Simulation summary

At the r2SCAN+rVV10//rev-vdW-DF2 level, the reaction H2O* + O* → 2 OH* on Al/Ir-terminated IrAl(110) (remark: the same calculation in rev-vdW-DF2 missed its lab check) shows a transition-state energy relative to the separately adsorbed reactants of 0.31 eV.
According to ωB97M-V/C-PCM//B3LYP-D4, HF attack on SiCl₃-Cl with Si–Cl cleavage in water (3 extra explicit H2O, [etchant] = 1 M, associative pathway) (remark: this method missed its lab check) has a free energy of activation ΔG_act (25 °C, max. rise from reactants or any prior minimum) of 67.2 kJ mol⁻¹ and a common logarithm of the transition-state theory (TST) rate per bond per second in 1 molar etchant at 25 °C of 1.0.